We ran r2SCAN+rVV10 on orthorhombic Nb4S5 (Cmc21) and found that its density is 5.72 g/cm³, its energy above competing phases is 97 meV/atom, its cohesive energy is 5.90 eV/atom and its states at Fermi level is 0.34 per eV per atom.
We ran r2SCAN meta-GGA on orthorhombic V4Si (Pmn21) and found that its volume is 13.0 Å³/atom.
We ran r2SCAN+rVV10 on monoclinic CmPS3 (P21/c) and found that its volume is 21.9 Å³/atom.
We ran r2SCAN meta-GGA on NiIn4C2 (P-3) (no spin) and found that its calculated band gap is 0.00 eV.
When monoclinic SrGa2BiAs (C2/m) is calculated with r2SCAN+rVV10, the volume is 27.4 Å³/atom.
We ran r2SCAN meta-GGA on the (10-11) facet of hexagonal Ti3GaB8 (P6/mmm) and found that its work function is 4.33 eV.
We ran r2SCAN meta-GGA on hexagonal Si2O3F2 (P6mm) and found that its density is 2.03 g/cm³, its energy above competing phases is 33 meV/atom and its cohesive energy is 5.93 eV/atom.
We ran r2SCAN+rVV10 on the (001) facet of tetragonal Cu2CdSiS4 (I-42m) and found that its ionization energy is 5.15 eV.
When Pt2InSb (P-6m2) is calculated with r2SCAN+rVV10, the bulk modulus is 148 GPa.
When triclinic Cu3(AsO4)2 (P-1) is calculated with r2SCAN+U, the bulk modulus is 75 GPa.
When triclinic Ni7Fe22O40 (P-1) is calculated with r2SCAN+U, the density is 5.18 g/cm³ and the energy above competing phases is 10 meV/atom.
We ran HSE06 fit to orders, Monte Carlo on tetragonal Ni4FeO5 (I4/m) (remark: classical, and 580 K with the quantum factor) and found that its Néel temperature by the fit to orders in HSE06 is 304 K.
When Ca5Fe6O14 (Cm) is calculated with r2SCAN meta-GGA, the largest atomic moment is 3.58 μB, the magnetisation is 0.00 T and the lead of parallel spins over the best other order is -228 meV per magnetic atom.
We ran r2SCAN meta-GGA on the (111) facet of cubic Ba2Ge (Fm-3m) and found that its surface energy is 0.34 J/m2.
We ran r2SCAN+U on monoclinic AgTiF6 (C2) and found that its energy of formation is -2.65 eV/atom.
We ran r2SCAN meta-GGA on tetragonal Ba2Sm2Fe4O11 (P4/mmm) and found that its density is 6.75 g/cm³ and its energy above competing phases is 40 meV/atom.
When double perovskite Ba2MnWO6 is calculated with r2SCAN+U, the net moment is 0.00 μB/atom.
When rhombohedral Sr2CaHf3(BO3)6 (R3) is calculated with PBE0, the net moment is 0.00 μB/atom.
When trigonal Sc2SbTe5 (P-3m1) is calculated with r2SCAN+rVV10, the energy of formation is -0.90 eV/atom.
We ran r2SCAN+rVV10 on tetragonal AgHg2FeTe4 (I-42m) and found that its volume is 31.8 Å³/atom.
When monoclinic FeRhO2(SO4) (P21/m) is calculated with r2SCAN+U+rVV10 (remark: the magnetic order is undecided), the largest atomic moment is 3.87 μB, the magnetisation is 0.18 T, the size of the spin polarisation at Fermi level is 100 % and the lead of parallel spins over the best other order is -17 meV per magnetic atom.
We ran r2SCAN+rVV10 on GeC (R-3m) and found that its density is 5.74 g/cm³, its energy above competing phases is 479 meV/atom and its cohesive energy is 5.41 eV/atom.
We ran r2SCAN meta-GGA on orthorhombic Y2ZnRuO6 (Pmmm) and found that its net moment is 0.00 μB/atom.
We ran r2SCAN+rVV10 on triclinic PtC (P-1) and found that its volume is 11.9 Å³/atom.
When the (001) facet of tetragonal PaMnCoSi2 (P4/nmm) is calculated with r2SCAN meta-GGA, the surface energy is 2.33 J/m2.
When BiPO4 (I41/a) is calculated with r2SCAN meta-GGA, the net moment is 0.00 μB/atom.
We ran r2SCAN+rVV10 on monoclinic K2NiN2H2 (C2/m) and found that its volume is 15.6 Å³/atom.
When triclinic CuZnV2O6 (P1) is calculated with r2SCAN+U, the largest atomic moment is 0.72 μB and the magnetisation is 0.11 T.
When SbSiTe4 (P-1) is calculated with r2SCAN+rVV10, the volume is 32.8 Å³/atom.
We ran r2SCAN meta-GGA on cubic LuInF6 (Fm-3m) and found that its net moment is 0.00 μB/atom.
We ran r2SCAN meta-GGA on tetragonal Ag2IrGa (I4/mmm) and found that its density is 12.58 g/cm³, its energy above competing phases is 178 meV/atom, its cohesive energy is 3.97 eV/atom and its states at Fermi level is 0.31 per eV per atom.
We ran r2SCAN+rVV10 on orthorhombic ScCr2As2 (Cmcm) and found that its net moment is 0.03 μB/atom.